{"compound": "Ti2AlN", "space_group": "No. 194", "system": "Au diffusing by the vacancy mechanism, Al-site substitutional–vacancy pair, vacancy also on the Al site", "method": "RPBE on r2SCAN geometries", "remark": "the same calculation in r2SCAN missed its lab check", "activation energy of diffusion at a fixed vacancy concentration [eV]": 0.70}
{"compound": "Ti2CN", "space_group": "I41/amd", "system": "Ge migration by the vacancy mechanism, an ordered alloy, on Ti's site, paired with a vacancy of Ti", "method": "PBEsol on r2SCAN geometries", "remark": "the same calculation in r2SCAN missed its lab check", "activation energy of diffusion at a fixed vacancy concentration [eV]": 3.85}